LAK on r²SCAN geometries run on a-InGaZnO4, Ga atom (bonded to 4 O; 3.87 Å from the defect) at interstitial H (charge +1; as a hydroxyl; nearest metals Ga at 2.5 Å, In at 2.6 Å, In at 2.8 Å, Zn at 2.8 Å and Ga at 2.8 Å) (remark: such values missed their lab check; a learned potential made the glass) finished: quadrupole interaction constant C_Q of the ⁷¹Ga nucleus = -13.5 MHz
HSE06 on r²SCAN geometries run on amorphous 1:3:6 indium-gallium-zinc oxide, In atom (neighbours O at 2.07, 2.11, 2.20, 2.21, 2.26 and 2.32 Å; nearest metal Ga at 2.94 Å; 3.72 Å from the defect) at an O vacancy (charge +1; the missing O was bonded to 2 Ga and 1 Zn; nearest metals Ga at 1.5 Å, Ga at 1.6 Å, Zn at 3.0 Å, Zn at 3.1 Å and Zn at 3.5 Å) (remark: a learned potential made the glass; this form is never the stable one in HSE06) finished: s-projected atomic spin population (PAW sphere) = 0.002 electrons, on-site p spin magnetisation within the PAW radius = 0.001 electrons, spin-up minus spin-down d occupation in the atom's PAW sphere = 0.000 electrons
r2SCAN run on Ga-doped polar orthorhombic Hf0.5Zr0.5O2 (Pca2₁) with Ga on 6.25% of cation sites and charge-compensating vacancies on 1.56% of O sites, zero external stress, one Hf15Zr15Ga2O63 SQS supercell, one domain, index 1 for the long axis and 3 for the polar axis, pointing along P relative to fluorite (remark: not checked against measurements) finished: second-order elastic constant C44 = 75 GPa, second-order elastic constant C55 = 62 GPa, second-order elastic constant C66 = 101 GPa
PBEsol (partly with r²SCAN force constants) + T-matrix run on wurtzite OZn (P6_3mc), indium-for-zinc substitution, net charge +1 e (remark: not checked against measurements; the defect's scattering is probably a little low; a weak resonance can come from the cell's size) finished: phonon frequency at the scattering resonance = 2.2 THz